[r2SCAN shifted to the HSE06 gap] Ca₃CoN₃ (Cmcm): onset of direct absorption at 10 per μm = 2.05 eV
[r2SCAN+rVV10] Ag2CdSiTe3Se (Cm): rms displacement at 298 K (Si, a) = 0.114 Å, rms displacement at 298 K (Si, b) = 0.114 Å, rms displacement at 298 K (Si, c) = 0.114 Å, rms displacement at 298 K (Te, a) = 0.154 Å, rms displacement at 298 K (Te, b) = 0.140 Å, rms displacement at 298 K (Te, c) = 0.145 Å
[r2SCAN with HSE06 band edges] In6WO12 (R-3), Nb on W's site, in the growth that favours it most: formation energy with Fermi level at valence band top (charge -1) = 3.20 eV
[r2SCAN+U] Ag₂NiCoF₇ (Imma): effective density of valence states at 300 K = 3e+20 per cm³, distance to the next valence band of its spin = 0.01 eV, distance to the valence top of the other spin = 0.12 eV